Simulation summary

| formula | space group | theory | bulk modulus [GPa] |
|---|---|---|---|
| ScMgZr | I4mm, tetragonal | DFT-r2SCAN | 60 |
| TiFePt$_6$ | P4/mmm, tetragonal | DFT-r2SCAN | 254 |
| Ba$_2$Zn$_5$Ga$_3$ | P-4m2, tetragonal | DFT-r2SCAN | 51 |
| La$_5$O$_2$NS$_4$ | C2/m, monoclinic | DFT-r2SCAN | 82 |
| TiTaNb$_2$ | P4/mmm, tetragonal | DFT-r2SCAN | 147 |
| Ca$_2$InRh$_3$O$_8$ | R3m, rhombohedral | DFT-r2SCAN | 156 |
| CaZnF$_4$ | Cmc2$_1$, orthorhombic | DFT-r2SCAN | 75 |
| Mg30FeAlO32 | P4/mmm | r2SCAN+U | 167 |
| MgZr$_6$Te$_2$ | P-62m, hexagonal | DFT-r2SCAN | 104 |
| Sr$_2$MnO$_3$Cl | P4/nmm, tetragonal | r2SCAN+U | 68 |
| CaYRhGe$_2$ | C2/m, monoclinic | DFT-r2SCAN | 84 |
| Tb$_4$Rh$_7$Sb$_6$ | Im-3m, cubic | DFT-r2SCAN | 132 |
| Ag$_2$CdSiTeS$_3$ | Cm, monoclinic | DFT-r2SCAN | 52 |
| ZrGe | Pnma | DFT-r2SCAN | 132 |
| C$_4$H$_2$CoN$_2$O$_5$S | P2$_1$, monoclinic | r2SCAN+rVV10 | 36 |
| NdMgNi$_4$H$_4$ | Pmn2$_1$, orthorhombic | DFT-r2SCAN | 119 |